B3LYP-D4/C-PCM with no outer waters predicts that [HfCl₂(OH)₃(H₂O)]⁻(aq) (singlet with an octahedral ligand arrangement) has a shortest Hf–Cl bond distance of 2.576 Å, a longest Hf–Cl bond length of 2.591 Å, a shortest bond distance r(Hf–OH) of 2.012 Å, a longest Hf–OH bond length of 2.022 Å and a hafnium–water bond length of 2.340 Å.